First-principles data

Mg4Zn3O7 (space group R3m, #160), 8 GPa by DFT-PBE -> ΔV/V -4.491 %
Ba2TiSnO6 (space group P4/mmm, #123), +4.5% [110] uniaxial strain by rigid-ion Morse (force field) -> average volume per atom 13.8 Å³/atom
Ta2Mo2SeTe7 (space group P3m1, #156) by DFT-PBE (remark: doubtful: it includes the strain energy of another functional's geometry) -> ΔH_f -0.32 eV per atom
Hg2MgSTe2 (space group Imm2, #44), +2% [100] uniaxial strain by MACE-MPA-0 (machine-learned potential) -> energy difference ΔE with respect to the unstrained lattice 1.833 meV per atom, uniaxial stress (tension positive) 0.905 GPa
SiSn (space group R3m), -1% biaxial strain in the (0001) plane by DFT-PBE (remark: doubtful) -> energy difference ΔE with respect to the unstrained lattice 2.091 meV per atom
Ba2LaNbS6 (space group C2/m, #12), +0.8% (001) biaxial strain by PET-OMAD-S (machine-learned potential) -> average volume per atom 26.4 Å³/atom
yttrium orthoaluminate (space group I4/mcm, #140) by DFT-PBE -> ΔH_f -3.25 eV per atom; vs lab value: YAlO3 (perovskite, Pnma): formation enthalpy = -1813.4 kJ/mol (298 K)
MnFeCo3Ni3 (space group P4mm, #99) by MACE-MPA-0 (machine-learned potential) -> average volume per atom 11.3 Å³/atom